Simulation summary

- monoclinic GaAlO3 (space group C2/m, No. 12), (001)-oriented surface, 5.5 Å thin film: PBE+D3 E_vac − E_CBM 4.94 eV
- TiNiGeSi (space group Pmn21, No. 31), (100)-oriented surface, 3.9 Å thin film: RPBE (remark: doubtful) mean density of states in a window of roughly ±0.2 eV centred on EF 0.663 states/eV per atom
- Ti2NbAl9 (space group P-1, No. 2), neutral V_Al defect (site 2 of 4), supercell of 24 atoms: r2SCAN mean outward relaxation of the nearest neighbours around the defect -0.031 Å, maximum atomic displacement in the host lattice 0.094 Å
- Na3AgGe2S6 (space group P1): rSCAN effective mass of electrons 0.37 m_e
- Mo2S3Se (space group C2/m): PBE+D3(BJ) hole conductivity effective mass (directional harmonic mean) 0.784 m_e
- Zr3Ti2C5 (space group C2/m): PBE closest atom–atom distance 2.211 Å
- Cd4SSeTe2 (space group R3m, No. 160), Ag_Cd defect (next to 3 Se and 1 Te), 1/16 substitution: PBEsol substitutional energy 1.34 eV
- ScZr2C3 (space group I4/mmm), (001) surface, 13.8 Å film: PBE mean density of states in a window of roughly ±0.2 eV centred on EF 0.464 states/eV per atom